DFT results

[optB86b-vdW on r2SCAN geometries] Nb2N (P-31m), dissolved Cd, rich limits set by the pure elements or spontaneous vacancies, ignoring other compounds (remark: the same calculation in r2SCAN missed its lab check): equilibrium activation energy for diffusion by the Nb vacancy mechanism, relative to its most stable site (Nb-rich limit) = 6.07 eV, equilibrium activation energy for diffusion by the Nb vacancy mechanism, relative to its most stable site (N-rich limit) = 4.49 eV
[optB86b-vdW on r2SCAN geometries] NbN (P-6m2), dissolved Sn, rich limits set by the pure elements or spontaneous vacancies, ignoring other compounds (remark: the same calculation in r2SCAN missed its lab check): equilibrium activation energy for diffusion by the Nb vacancy mechanism, relative to its most stable site (Nb-rich limit) = 6.55 eV, equilibrium activation energy for diffusion by the Nb vacancy mechanism, relative to its most stable site (N-rich limit) = 3.88 eV